First-principles data

Hf$_{3}$Zr$_{2}$Se$_{7}$Te$_{3}$ [P3m1]
functional: rVV10
density of states within about 0.4 eV of the Fermi energy: 0.254 states/eV per atom

Hf4Zr2FeAs2 [Amm2]
functional: DFT (PBEsol)
density of states within about 0.4 eV of the Fermi energy: 0.809 states/eV per atom
Hill shear modulus: 76.81 GPa
aggregate Young's modulus Y (VRH): 195.4 GPa
highest Γ-point phonon frequency of the simulation cell: 234.7 1/cm
energy relative to the composition-weighted average of Zr$_{6}$FeAs$_{2}$ and Hf$_{6}$FeAs$_{2}$ in their P$\bar{6}$2m forms: 25.67 meV per atom
Hill-averaged Poisson ratio: 0.272

Ag3CuCo2Sn2 [R-3m], neutral Co vacancy, 32-atom cell
functional: HSE06 hybrid DFT
density of states within about 0.4 eV of the Fermi energy: 0.254 states/eV per atom
spin polarisation near the Fermi level: -17.96 %
largest single-site spin moment (m$_{max}$): 1.900 μ_B

YFeSi [P4/nmm], Ti$_{\mathrm{Y}}$ center, 1 in every 8 substituted
functional: r2SCAN meta-GGA
density of states within about 0.4 eV of the Fermi energy: 0.732 states/eV per atom

Sc$_{3}$Pt$_{2}$Ag$_{3}$ [P31m], N$_{\mathrm{i}}^{×}$ center, 24-site supercell
functional: MS1
density of states within about 0.4 eV of the Fermi energy: 0.480 states/eV per atom

Zr$_{3}$NbCo$_{8}$ [R3m]
functional: r2SCAN meta-GGA
density of states within about 0.4 eV of the Fermi energy: 1.233 states/eV per atom

TaVW$_{4}$ [P4/mmm], Ta$_{\mathrm{V}}^{×}$ center, 24-site supercell
functional: DFT (PBEsol)
density of states within about 0.4 eV of the Fermi energy: 0.454 states/eV per atom

Co$_{3}$Ag$_{2}$ [P3m1], Pd$_{\mathrm{Ag}}$ center (site 3 of 4), 25% Pd-doped
functional: DFT (PBEsol)
density of states within about 0.4 eV of the Fermi energy: 0.954 states/eV per atom
spin polarisation near the Fermi level: -58.46 %
cell spin magnetic moment: 10.03 μ_B
largest single-site spin moment (m$_{max}$): 1.852 μ_B